When the (110) surface plane of MnRhSb [F-43m] (t_film = 6.4 Å) is calculated with DFT (PBEsol), the work function φ is 4.52 eV.
We ran r²SCAN+D3(BJ) on a two-dimensional structure of HfTaS2Se2 [C2/m] (thickness 1 layer) (remark: doubtful) and found that its work function φ is 5.05 eV.
We ran DFT (PBEsol) on the (101) surface plane of Ti2WSi2 [P4/mbm] (t_film = 10.6 Å) and found that its work function φ is 4.03 eV.
When a slab cut parallel to the (001) plane of BaIr4In6 (about 10 Å thick, orientation given in the ordered crystal's axes, with aluminum in place of the outermost indium) is calculated with mBEEF, the work function φ is 4.06 eV.
When the (11-20) surface plane of MnPtGe [P-6m2] (t_film = 10.6 Å) is calculated with DFT-LDA, the work function φ is 4.97 eV.
We ran DFT (PBEsol) on a slab cut parallel to the (110) plane of YScAuAg (approximately 10 Å thick, with Mg on the outermost Ag sites) and found that its work function φ is 3.80 eV.
When the (100) surface plane of IrCu [C2/m] (t_film = 10.7 Å) is calculated with DFT-LDA, the work function φ is 5.55 eV.
When the (100) surface plane of CaAuInGa [C2/m] (t_film = 10.4 Å) is calculated with HISS, the work function φ is 3.24 eV.
We ran HSE12s+SOC on a slab cut parallel to the (100) plane of La2Ru2Ga2C (about 13 Å thick, orientation given in the ordered crystal's axes, with silicon in place of the outermost gallium) and found that its work function φ is 3.69 eV.
We ran r2SCAN meta-GGA on the (001) surface plane of Ta5W6Mo [Immm] (t_film = 6.8 Å) and found that its work function φ is 4.83 eV.
We ran DFT (PBEsol) on the (0001) surface plane of Mg2In7 [P-31m] (t_film = 21.9 Å) (remark: doubtful: the k-mesh, or the interpolation on it, may be too coarse) and found that its work function φ is 4.03 eV.
When the (001) surface plane of rocksalt thorium monocarbide (t_film = 7.9 Å) is calculated with DFT (PBEsol), the work function φ is 2.85 eV.
We ran r²SCAN+rVV10 on the (100) surface plane of BaCoSi2 [Pmmn] (t_film = 9.7 Å) and found that its work function φ is 3.03 eV.
We ran r²SCAN+SOC on the (110) surface plane of CaMgYZn [P4mm] (t_film = 5.0 Å) and found that its work function φ is 3.02 eV.
We ran vdW-DF-C09 on the (010) surface plane of Ni4InSb [Cmcm] (t_film = 8.7 Å) and found that its work function φ is 4.04 eV.
When the (100) surface of ZnAl [P4/nmm] (7.0 Å film) is calculated with DFT-LDA, the work function φ is 4.16 eV.
When the (10-10) surface plane of Y3PtAl3Si2 [P-62m] (t_film = 5.9 Å) is calculated with DFT-LDA, the work function φ is 3.35 eV.
When a slab cut parallel to the (001) plane of Ca4PtAu (~11 Å thick, indexed on the ordered crystal's axes) is calculated with r2SCAN meta-GGA, the work function φ is 2.94 eV.
When a slab cut parallel to the (110) plane of Ta3Ag2 (approximately 7 Å thick, with Au on the outermost Ag sites) is calculated with r2SCAN meta-GGA, the work function φ is 4.74 eV.
When a slab cut parallel to the (11-20) plane of La2PdCuO6 (film thickness ~8 Å) is calculated with DFT (PBEsol), the work function φ is 5.53 eV.
When a slab cut parallel to the (001) plane of MgY2Se3 (about 9 Å thick, orientation given in the ordered crystal's axes, with lutetium in place of the outermost yttrium) is calculated with r2SCAN meta-GGA, the work function φ is 2.21 eV.
When the (110) surface plane of TiNi4Al5 [P4/mmm] (t_film = 6.0 Å) is calculated with r2SCAN meta-GGA, the work function φ is 4.57 eV.
When the (100) surface plane of V4N3 [I4/mmm] (t_film = 6.1 Å) is calculated with HSE06 hybrid DFT, the work function φ is 3.27 eV.
We ran r²SCAN+SOC on the (11-20) surface plane of Ag3Cu4 [R-3m] (t_film = 6.8 Å) (remark: doubtful: the k-mesh, or the interpolation on it, may be too coarse) and found that its work function φ is 4.24 eV.
When the (010) surface plane of CoPdNi3 [Cm] (t_film = 7.6 Å) is calculated with HISS, the work function φ is 4.14 eV.
We ran HSE06 hybrid DFT on the (110) surface plane of AuSnBi [F-43m] (t_film = 12.1 Å) and found that its work function φ is 4.23 eV.
We ran HSE06 hybrid DFT on a slab cut parallel to the (101) plane of ordered Ta2Ge0.5Si0.5 (approximately 8 Å thick, with Pb on the outermost Ge sites) and found that its work function φ is 4.12 eV.
When the (001) surface plane of Ta2Pd [P4/nmm] (t_film = 9.3 Å) is calculated with r²SCAN+D3(BJ)-ATM, the work function φ is 4.31 eV.
We ran r2SCAN meta-GGA on the (100) surface plane of V9Mo [C2/m] (t_film = 12.2 Å) and found that its work function φ is 3.91 eV.
When a (110) film of YZrZn2 (about 7 Å thick (on the ordered crystal's own axes), with La for the outermost Y) is calculated with DFT (PBEsol), the work function φ is 3.15 eV.
We ran DFT (PBEsol) on the (100) surface plane of AuCuZn2 [Pmmn] (t_film = 6.6 Å) and found that its work function φ is 4.72 eV.
We ran r²SCAN+SOC on the (10-10) surface of AgIn [P6/mmm] (8.2 Å film) (remark: doubtful) and found that its work function φ is 4.11 eV.